DFT results

Formula  Symmetry  System  Functional  Remark  Result
wurtzite GaN  P63mc  interstitial Zn, neutral, averaged over directions  HSE06 (partly with r²SCAN force constants) + T-matrix and Boltzmann transport  the same calculation in r2SCAN missed its lab check  lattice thermal conductivity at 300 K (1e17 defects/cm³) 238 W/(m K); lattice thermal conductivity at 300 K (1e18 defects/cm³) 232 W/(m K); lattice thermal conductivity at 300 K (1e19 defects/cm³) 194 W/(m K); lattice thermal conductivity at 300 K (1e20 defects/cm³) 102 W/(m K); lattice thermal conductivity at 300 K (1e21 defects/cm³) 39.3 W/(m K)
additional Ar atom in a-WN  -  mean over cells, without zero-point energy  r²SCAN  not checked against measurements; a most stable site has a host atom moved to another place, and a lower one may have been missed; a learned potential made the glass  solution energy at the most stable site (per atom, from Ar gas) 3.81 eV